Ni4As3Se5 in #146, substitutional Mg on the Ni site (MgNi) (next to 3 As and 3 Se), 1 in every 8 substituted
functional: GGA-PBE
density of states within about 0.4 eV of the Fermi energy: 0.469 states/eV per atom

Cu2Ag in #164, substitutional In on the Ag site (InAg), 1 in every 9 substituted
functional: SCAN
remark: doubtful
density of states within about 0.4 eV of the Fermi energy: 0.308 states/eV per atom

Zr2CS MAX phase in P63/mmc
functional: r²SCAN
density of states within about 0.4 eV of the Fermi energy: 0.191 states/eV per atom

SnNbSe4 in #164, neutral Se vacancy defect (VSe) (next to 3 Sn), 24 atoms/cell
functional: r²SCAN
density of states within about 0.4 eV of the Fermi energy: 0.367 states/eV per atom

TiHf2CN2 in #156, substitutional Cl on the C site (ClC), 1 in every 4 substituted
functional: vdW-DF2
density of states within about 0.4 eV of the Fermi energy: 0.344 states/eV per atom

palladium in #225, substitutional In atom (InPd), 1 in every 27 substituted
functional: LAK
density of states within about 0.4 eV of the Fermi energy: 1.498 states/eV per atom

Te2MoO9 in #65
functional: GGA-PBE
remark: doubtful
density of states within about 0.4 eV of the Fermi energy: 0.117 states/eV per atom

delta-AuSn in P63/mmc, Al substituting for Sn, 25% Al
functional: SCAN
density of states within about 0.4 eV of the Fermi energy: 0.284 states/eV per atom